With r2SCAN meta-GGA, we obtain for cubic NNiTi5 [Fd-3m] (remark: the magnetic order is undecided) a maximum local magnetic moment of 0.18 Bohr magnetons, a net magnetization of 0.00 T, a magnitude of the spin polarization at the Fermi level of 0.00 % and an energy change from FM to the most stable non-FM ordering of -1 meV per magnetic atom.
With r2SCAN+U, we obtain for tetragonal Mn2MoO6 [P4_2/mnm] a mean atomic volume of 10.7 A^3/atom.
Calculations on monoclinic Al2O6V3 [C2/m] with r2SCAN+U yield a ρ of 4.75 g/cc and an energy above the convex hull of competing phases of 119 meV atom⁻¹.
With r2SCAN+rVV10, we obtain for Fe2Se3 [Pmmn] a mean atomic volume of 23.7 A^3/atom.
With r2SCAN+DMFT at 600 K with a fixed double counting, paramagnetic, we obtain for hexagonal B3FeNi6 [P6_3mc] (double counting: fixed, bands: r2scan, kelvin: 600) a theoretical paramagnetic-phase band gap from dynamical mean-field theory of 0.0 eV, a max. long-lived local moment mz (DMFT, PM phase) of 1.13 Bohr magnetons and a highest DMFT-calculated instantaneous local moment along the quantization axis of 1.98 Bohr magnetons.
With r2SCAN meta-GGA, we obtain for orthorhombic AuGaO5Si [Pmma] a mean atomic volume of 13.2 A^3/atom.
Calculations on rhombohedral ordered Mg0.2Zn0.8Te [R3m] with HSE06+D3 yield a magnetic moment of 0.00 Bohr magnetons per atom.
Calculations on trigonal Nb2Se5Zn2 [P3m1] with r2SCAN+rVV10 (remark: the magnetic order is undecided) yield a maximum local magnetic moment of 0.17 Bohr magnetons, a net magnetization of 0.00 T, a magnitude of the spin polarization at the Fermi level of 0.00 % and an energy change from FM to the most stable non-FM ordering of -1 meV per magnetic atom.
With r2SCAN+U, we obtain for tetragonal FeO [I-4m2] a bulk elastic modulus of 113 GPa. As measured, FeO (wustite, Fm-3m) has a bulk modulus of 153 GPa (isothermal).
Calculations on monoclinic BiGaO5Zr [P2_1/c] with r2SCAN+rVV10 yield an E_f of -2.51 eV atom⁻¹.
With r2SCAN+U, we obtain for tetragonal FeO4Ru [I4_1md] a ρ of 5.81 g/cc and an energy above the convex hull of competing phases of -15 meV atom⁻¹.
With r2SCAN+rVV10, we obtain for rhombohedral Bi2IrTe5 [R-3m] a mean atomic volume of 30.1 A^3/atom.
With r2SCAN meta-GGA, we obtain for orthorhombic Ge5Zr [Cmcm] (spin-paired calculation) a mean atomic volume of 20.7 A^3/atom.
With r2SCAN meta-GGA, we obtain for orthorhombic Al5N3O3 [Pmm2] a mean atomic volume of 11.3 A^3/atom.
With r2SCAN+U, we obtain for rhombohedral La5O18OsTi4 [R3] a maximum local magnetic moment of 1.20 Bohr magnetons, a net magnetization of 0.00 T and an energy change from FM to the most stable non-FM ordering of -46.5 meV per magnetic atom.
Calculations on monoclinic S3Sc2 [P2_1/m] with r2SCAN+rVV10 yield a magnetic moment of 0.00 Bohr magnetons per atom.
Calculations on Ag2(BF4)F2 [Pm] with r2SCANh yield a magnetic moment of 0.00 Bohr magnetons per atom.
With r2SCAN+rVV10, we obtain for BiAuHfTe4 [P-3m1] a mean atomic volume of 31.2 A^3/atom.
Calculations on the (221) surface of tetragonal Fe9Ir5Ni2 [P4/mmm] with r2SCAN meta-GGA yield a work function φ of 4.92 eV.
Calculations on triclinic NRb [P-1] with r2SCAN meta-GGA yield a maximum local magnetic moment of 0.15 Bohr magnetons, a net magnetization of 0.00 T, a magnitude of the spin polarization at the Fermi level of 0.00 % and an energy change from FM to the most stable non-FM ordering of -12.5 meV per magnetic atom.
Calculations on orthorhombic CoHfP [Pnma] with r2SCAN meta-GGA yield an E_f of -1.10 eV atom⁻¹.
With r2SCAN+rVV10, we obtain for orthorhombic MgSe5Si2 [C222_1] an E_f of -0.68 eV atom⁻¹.
With HSE06 hybrid DFT, we obtain for rhombohedral F23H6Li6O3V3Zn [R3] a mean atomic volume of 15.7 A^3/atom.
With r2SCAN meta-GGA, we obtain for triclinic BaSe4V [P-1] a ρ of 5.33 g/cc, an energy above the convex hull of competing phases of 5 meV atom⁻¹, a cohesive energy of the solid of 4.04 eV atom⁻¹ and an electronic density of states at the Fermi level N(EF) of 0.14 per eV per atom.